First-principles data

r2SCAN+rVV10 run on β-Si₃N₄(0001) covered with NH₂ (6.0 nm⁻²) and NH (6.0 nm⁻²), band of the symmetric N-H stretch of weakly hydrogen-bonded NH2 bonded to Si (2 modes per cell) at the reacting site after the step N-H* + Hf(MeCp)2Me(OMe) → N-Hf(MeCp)2(OMe)* + CH4, in-plane cell area of 1.5 nm² (remark: not checked against measurements; the product may have lower forms) finished: IR intensity per cell with the field normal to the surface = 13 km/mol
r2SCAN+rVV10 run on α-cristobalite SiO₂(101) with a single-silanol density of 4.9 nm⁻², band of the umbrella of CH3 bonded to O (mixed with the antisymmetric deformation of CH3 bonded to O; 3 modes per cell) at the reacting site after the step O-H* + Si(nPr)(OMe)3 → O-Si(nPr)(OMe)2* + MeOH, in-plane cell area of 1.6 nm² (remark: not checked against measurements; the product may have lower forms) finished: IR intensity per cell with the field normal to the surface = 1.0 km/mol
rev-vdW-DF2 run on bare Si(001) slab with the (2×1) reconstruction, band of the Si-H stretch of SiH bonded to three Si (one mode per cell) at the reacting site after the step PH3(g) → PH2* + H* (at the two atoms of one dimer (bare Si and bare Si)), in-plane cell area of 2.4 nm² (remark: not checked against measurements; the product may have lower forms) finished: IR intensity per cell with the field normal to the surface = 12 km/mol
HSE06-D3(BJ) run on hydroxylated α-Al2O3(0001), with 15.3 bridging OH per nm², band of the bend of OH bonded to two Al (the highest in wavenumber of 3 such; one mode per cell) at the reacting site after the step O-H* + SiMe3Cl → O-SiMe3* + HCl, 1.4 nm² cell (remark: not checked against measurements; the product may have lower forms) finished: IR intensity per cell with the field normal to the surface = 7.0 km/mol
DFT-PBEsol run on hydroxylated monoclinic HfO2(-111), with 2.3 terminal OH and 2.3 bridging OH per nm², band of the bend of OH bonded to Hf (one mode per cell) at the reacting site before the step OH* + aniline → NHPh* + H2O, 1.3 nm² cell (remark: not checked against measurements) finished: IR intensity per cell with the field normal to the surface = 18 km/mol